Q: What does r2SCAN+rVV10 give for Si2H6 on a fluorinated rutile TiO2(110) slab with 5.2 terminal and 5.2 bridging F per square nanometre (coverage 0.87 per nm², reacted: split into SiH2F2 (with F2 from the surface, unbound) and SiH4 (unbound), 1 Si-H and 1 Si-Si bonds opened and 1 Si-H bond formed) (remark: not checked against measurements; electrons probably enter the slab's conduction band, so it's sensitive to the cell and method; depends on the slab's thickness; the surface is metastable, as it has a lower form; other products may be lower)?
A: The adsorption energy with surface reaction, referenced to the gas-phase molecule (exothermic negative) is -2.58 eV.